DFT results

rocksalt ScP was studied in HSE06+SOC, where its 300 K thermoelectric power (TEP) without doping equals -5 μV/K, its 600 K thermoelectric power (TEP) without doping equals -9 μV/K and its 900 K thermoelectric power (TEP) without doping equals -13 μV/K.
Within DFT-r2SCAN, RhZnAgF6 (P-31c) (at T = 300 K) is found to have a grain-interior phonon thermal conductivity parallel to a at 100 nm grain size of 1.8 W/(m K), a lattice thermal conductivity along the b axis within a single 100 nm grain of 1.8 W/(m K) and a c-axis lattice thermal conductivity of a single 100 nm grain of 0.85 W/(m K).
Within HSE06+SOC, holes in TlClO3 (R3m) is found to have a highest power factor normalised by the relaxation time at 300 K of 28 ×10¹⁰ W/(m K² s), a highest power factor normalised by the relaxation time at 600 K of 50 ×10¹⁰ W/(m K² s) and a highest power factor normalised by the relaxation time at 900 K of 53 ×10¹⁰ W/(m K² s).
Within DFT-r2SCAN, Cs3Ga2F9 (P63/mmc) (at 300 K) is found to have a cutoff frequency for 50% of the phonon heat transport in 100 nm grains of 39 cm-1 and a cutoff frequency for 90% of the phonon heat transport in 100 nm grains of 257 cm-1.